Compound & Space group & System & Theory & Result \\
\hline
HfNi8 & I4/mmm & (100) face, d_slab = 7.6 Å & HISS & DOS within ~0.2 eV of E_F 0.172 states/eV per atom; spin polarization near E_F 0.57 %; largest single-site spin moment (m_max) 0.875 μ_B \\
SrIrZn2 & R-3m & (10-10) face, d_slab = 9.9 Å & r²SCAN & E_surf 1.27 J m⁻² \\